DFT results

r²SCAN+rVV10 gives monoclinic AlGa3N4 (010) [wurtzite (11-20)] covered by cubic LaS (100) (remark: this method failed a lab check: work of separation) a work of separation of 1.22 J/m².
r²SCAN+rVV10 gives cubic SrTiO3 (100) covered by tetragonal Sr2ZnN2 (001), fit 3 a work of separation of 2.83 J/m², a shortest distance across of 2.04 Å and an interface dipole of -3.82 eV.